First-principles data

We ran r²SCAN+U on CsRb2UCl6 (space group P21/c, #14) and found that its mean electron effective mass is 0.53 electron masses. When NpO2Cl (space group P21/m, #11) is calculated with r²SCAN+rVV10, the mean electron effective mass is 4.00 electron masses. When MnAs2S4 (space group C2/m, #12) is calculated with r²SCAN+rVV10, the mean electron effective mass is 0.45 electron masses. We ran r2SCAN on SrCa2PN (space group P4/mmm, #123) and found that its mean electron effective mass is 0.29 electron masses. When Cu6NbVSe8 (space group P-42m) is calculated with r2SCAN, the mean electron effective mass is 2.40 electron masses. When Li2PuSn3Se6 (space group C2/m, #12) is calculated with r²SCAN+rVV10, the mean electron effective mass is 4.50 electron masses. We ran r²SCAN+U on Sr2CoTcO6 (space group P-1) and found that its mean electron effective mass is 3.40 electron masses. When Mg2Mn3O7 (space group P-1, #2) is calculated with r²SCAN+U, the mean electron effective mass is 1.40 electron masses. We ran r²SCAN+U on Ba2Ni(BO3)2 (space group R-3m, #166) and found that its mean electron effective mass is 3.00 electron masses. When CsGeVI6 (space group C2, #5) is calculated with r²SCAN+U+rVV10, the mean electron effective mass is 9.30 electron masses. We ran r2SCAN on AgCuGa2O4 (space group P-6m2) and found that its mean electron effective mass is 0.49 electron masses. We ran r2SCAN on NiCo4VS8 (space group R3m, #160) and found that its mean electron effective mass is 1.00 electron masses. When LiRaP (space group Pnma) is calculated with r²SCAN+rVV10, the mean electron effective mass is 0.50 electron masses. We ran r²SCAN+rVV10 on C4H12N2NiO6S2 (space group P21/c, #14) and found that its mean electron effective mass is 31.00 electron masses. When Fe2Ti2O7 (space group C2/m, #12) is calculated with r²SCAN+U, the mean electron effective mass is 12.00 electron masses. When NaPH2Se2 (space group C2/m, #12) is calculated with r²SCAN+rVV10, the mean electron effective mass is 0.49 electron masses.